InAlO3 (space group P1), neutral In-on-Al antisite (6-fold site), 30-atom cell, from the pure elements
functional: PET-OMat-S (machine-learned potential)
defect formation enthalpy ΔHf: 3.46 eV

(0 1 0) PtNiCu₂ surface (space group #8), d_slab = 7.9 Å
functional: PBEsol
E_surf: 2.18 J m⁻²